According to PBE, the (111) face of fcc Ru (thickness t = 19.8 Å) has a density of states within about 0.2 eV of the Fermi energy of 1.247 states/eV per atom.

At the PBEsol level, hexagonal Ag1 Li1 in P6₃/mmc, no. 194 shows a density of states within about 0.2 eV of the Fermi energy of 0.317 states/eV per atom and an avg. Fermi velocity vF of 10.25 10⁵ m/s.

According to AM05, WC-type NbN in P6̄m2, no. 187 has a density of states within about 0.2 eV of the Fermi energy of 0.118 states/eV per atom.

According to PBEsol, the (110) face of orthorhombic Si4 Ti1 V1 in F222, no. 22 (thickness t = 8.1 Å) has a density of states within about 0.2 eV of the Fermi energy of 0.641 states/eV per atom.

According to r2SCAN+D3(BJ), the (110) face of beta-LiPb (thickness t = 9.9 Å) has a density of states within about 0.2 eV of the Fermi energy of 0.436 states/eV per atom.

At the PBEsol level, the (110) face of face-centered cubic Pt (thickness t = 7.0 Å) shows a density of states within about 0.2 eV of the Fermi energy of 1.929 states/eV per atom.

According to PBE+D3(BJ), a 2D slab of monoclinic Br1 C1 Y1 in C2/m, no. 12 (2 layers thick) has a density of states within about 0.2 eV of the Fermi energy of 0.270 states/eV per atom.

According to PBE, the (010) face of orthorhombic Si2 Ti1 Zr1 in Pmn2₁, no. 31 (thickness t = 13.4 Å) has a density of states within about 0.2 eV of the Fermi energy of 0.557 states/eV per atom.

At the PBE level, the (001) face of orthorhombic Si6 Ta2 W1 in C222, no. 21 (thickness t = 13.1 Å) shows a density of states within about 0.2 eV of the Fermi energy of 0.593 states/eV per atom.

At the LDA (VWN) level, the (110) face of CsCl-type BeCo (thickness t = 14.5 Å) shows a density of states within about 0.2 eV of the Fermi energy of 1.019 states/eV per atom, a spin polarization around the Fermi energy of -45.58 % and a maximum local spin moment of 0.791 μB.

According to AM05, the (010) surface of HfWCo2Si2 in Pmc21 (14.1 Å film) has a density of states within about 0.2 eV of the Fermi energy of 0.710 states/eV per atom.

At the PBEsol level, tetragonal Pd1 Pt1 Si1 in I4̄m2, no. 119 shows a density of states within about 0.2 eV of the Fermi energy of 0.443 states/eV per atom and an avg. Fermi velocity vF of 6.600 10⁵ m/s.